Computed values

crystal, symmetry, case, experimental value, functional, remark, result
GeSbSe, C2/m, -, -, r2SCAN+rVV10, doubtful: it includes the strain energy of another functional's geometry, E_form -0.09 eV atom⁻¹
VTe2, R3m, "sheet, 3 layers", -, r2SCAN+D3(BJ), -, total magnetic moment per atom 0.33 μB/atom
Ti3Ni2, P4/mmm, "(101) slab, 8.7 Å thin film", -, r2SCAN meta-GGA, -, DOS within ~0.2 eV of E_F 0.885 states/eV per atom; near-E_F spin polarization 10.00 %; maximum spin magnetic moment on a single atom 1.412 μB
SnB2TiO6, R-3, "Ta substituting for Ti, 1 in 4", -, r2SCAN meta-GGA, "doubtful: the cells may differ in a second way, such as a distortion that only some of them made, so their differences needn't come from the stated change", lattice parameter a 4.938 Å; cell length c 16.72 Å; relative change in volume per atom 5.898 %
Pd8Al2Sb, C2/m, "(100) surface, 6.6 Å film", -, HSE03, -, workfunction 4.53 eV
Ca4AuAg2, R-3m, "neutral missing Ag atom (VAg), supercell of 28 atoms", -, HSE06 hybrid DFT, -, DOS within ~0.4 eV of E_F 0.581 states/eV per atom
KNaCdSnS4, I-4, "(100) surface, 13.9 Å film", -, DFT (PBEsol), -, surface energy 0.29 J/m2
HfTi5Ga6, Immm, "(001) surface, 17.9 Å film", -, r2SCAN meta-GGA, -, workfunction 4.04 eV
BaBi3, Pm-3m, -, -, PET-OMat-S (machine-learned potential), -, cell volume per atom 34.4 A^3/atom
FeAsSe, P21/c, -, "band gap 0.6 eV (arsenopyrite type, ceramic, thermal gap, from resistivity at 600-900 K, resistivity vs temperature)", r2SCAN meta-GGA, -, calculated energy band gap 0.56 eV
PtPd3, I4/mmm, "neutral interstitial C atom (C_i), supercell of 32 atoms", -, DFT (PBEsol), -, DOS within ~0.4 eV of E_F 1.478 states/eV per atom
Nb3Au2, I4/mmm, "Co substituting for Au (CoAu), site fraction 1/10", -, r2SCAN meta-GGA, -, ΔE_sub 1.03 eV
Hf3Ge2, P4/mbm, "V substituting for Ge, 1 in 12", -, r2SCAN+SOC, doubtful: it includes the strain energy of another functional's geometry, ΔE_sub 2.68 eV
ThNAt, P4/nmm, -, -, optB86b-vdW, -, average electron effective mass 0.78 m_0
TiSn2S6, P-31m, -, -, r2SCAN+D3(BJ), -, E_form -0.84 eV atom⁻¹
InAl4AsSb3P, Cm, -, -, PET-OMat-S (machine-learned potential), -, bulk modulus B 53 GPa
Ba2ScRuO6, Fm-3m, "neutral Sc interstitial (Sc_i), supercell of 30 atoms", -, HSE06 hybrid DFT, not the ground state; doubtful, calculated maximum gap around the Fermi energy 0.923 eV
Sr4AuZn3, Pmm2, -, -, r2SCAN+SOC, -, DOS within ~0.4 eV of E_F 0.749 states/eV per atom
scheelite-type ScVO4, I41/a, "(001) surface, 7.9 Å film", -, DFT-LDA, -, EA 5.67 eV
Co2NiAl3, P3m1, "(11-20) slab, 6.7 Å thin film", -, HISS, -, calculated energy band gap 0.00 eV
IrRh2Pt12, I4/m, -, -, vdW-DF, -, DOS within ~0.4 eV of E_F 1.551 states/eV per atom
Sn3GeO8, Pmmm, "N substituting for O (site 4 of 4), 1 in 16", -, PBEsol+D3(BJ), -, cell spin magnetic moment 1 μB; maximum spin magnetic moment on a single atom 0.737 μB
EuZn2SiGe, Cmcm, -, -, BLYP+U+SOC, -, DOS within ~0.4 eV of E_F 0.282 states/eV per atom; maximum spin magnetic moment on a single atom 6.699 μB; max. abs. orbital moment on a single atom 0.032 μB
laitakarite (Bi4Se3), -, "vanadium substituting for Bi (3-fold site), site fraction 1/16", -, r2SCAN meta-GGA, doubtful: it includes the strain energy of another functional's geometry, ΔE_sub 1.65 eV